First-principles data

Compound	Case	Functional	Remark	Result
bare Cu(111)	reaction Ru(tmm)(CO)3 → Ru(CO)3* + tmm* (Ru(tmm)(CO)3 = tricarbonyl(trimethylenemethane)ruthenium) at a full inhibitor layer of butyltrihydroxysilane (bound by Si(nBu)(OH)3 → SiC4H11O3* + ½ H2; 5.4 per nm²), less one molecule per cell,, 1.48 nm² cell	r2SCAN+rVV10	not checked against measurements; a lower path may exist; a surface atom is drawn up, over an unknown barrier; from a constrained structure, not a true saddle; its electronic state is in doubt; the inhibitors move aside, over an unknown barrier; the reference layer relaxed to a lower form	ΔETS (vs. separated reactants) 3.75 eV; barrier height measured from the adsorbed state 4.17 eV; shift of the transition-state energy by the inhibitor, inhibited less uninhibited surface, each at its best site 4.28 eV
clean (0001) surface of ruthenium	reaction Ru(tmm)(CO)3 → C7H5O3Ru* + H* (by C-H scission; Ru(tmm)(CO)3 = tricarbonyl(trimethylenemethane)ruthenium) at a full inhibitor layer of (dimethylamino)dimethyl(octyl)silane (bound by SiMe2(nOct)(NMe2) → SiC12H28N* + ½ H2; 1.9 per nm²), less one molecule per cell,, cell footprint 1.57 nm²	r2SCAN+rVV10	the reference layer relaxed to a lower form	Bader charge of the reacting C atom at the transition state -0.37 e; Bader charge of the reacting H atom at the transition state -0.04 e
OH-terminated amorphous HfO2 (6.7 OH nm⁻²)	reaction O-H* + MoO2Cl2 → O-MoO2Cl* + HCl at a full inhibitor layer of 3-hexyne (bound by hexyne + H* → C6H11*; 2.5 per nm²), less one molecule per cell,, 1.19 nm² supercell, gas pressure 10 Pa	transition-state theory on rev-vdW-DF2//r2SCAN+rVV10	not checked against measurements; from a constrained structure, not a true saddle; one patch of a glass that a learned potential made; with estimated vibrations	log10(k_rev/s⁻¹) at 400 °C 11.3; log10 of the reactive sticking coefficient at 400 °C -0.1
clean TiN (100) facet	reaction [C4H9S]* + WOCl4 → Cl* + [C4H9S]WOCl3 at a full inhibitor layer of butanethiol (bound by BuSH → C4H9S* + ½ H2; 5.6 per nm²), 1.78 nm² supercell, gas pressure 10 Pa	transition-state theory on optB88-vdW//r2SCAN+rVV10	not checked against measurements; from a constrained structure, not a true saddle; the reference layer relaxed to a lower form; the top may be a constrained point on the way into the layer; with estimated vibrations	log10 of the reactive sticking coefficient at 400 °C -14.8
methylated a-SiO2 (SiOCH model) with 2.8 Si-CH3 and 1.4 OH per nm²	reaction [C7H18NO2Si]* + Ru(tmm)(CO)3 → [C7H18NO2Si]Ru(tmm)(CO)2* + CO (Ru(tmm)(CO)3 = tricarbonyl(trimethylenemethane)ruthenium) at a full inhibitor layer of (3-aminopropyl)triethoxysilane (bound by APTES + H* → SiC7H18NO2* + C2H6O; 0.7 per nm²), cell footprint 1.45 nm²	optB88-vdW//r2SCAN+rVV10	not checked against measurements; one patch of a glass that a learned potential made; the slab may have a lower form	ΔE_rxn (separated reactants → adsorbed products) 0.00 eV; overall reaction energy, separated reactants to separated products 0.26 eV
clean (110) surface of tungsten	reaction [C4H9S]* + Ta(NtBu)(NMe2)3 → NMe2* + [C4H9S]Ta(NtBu)(NMe2)2 (Ta(NtBu)(NMe2)3 = (tert-butylimido)tris(dimethylamido)tantalum) at a full inhibitor layer of butanethiol (bound by BuSH → C4H9S* + ½ H2; 6.1 per nm²), 1.48 nm² supercell, gas pressure 10 Pa	transition-state theory on rev-vdW-DF2//r2SCAN+rVV10	not checked against measurements; an inhibitor lifts off the surface, over an unknown barrier; from a constrained structure, not a true saddle; the final products' energy is unknown; with estimated vibrations	log₁₀ of the net reaction rate per surface site (s⁻¹) at 150 °C, side reactions ignored -115.5; log₁₀ of the net reaction rate per surface site (s⁻¹) at 250 °C, side reactions ignored -94.7; log₁₀ of the net reaction rate per surface site (s⁻¹) at 350 °C, side reactions ignored -80.6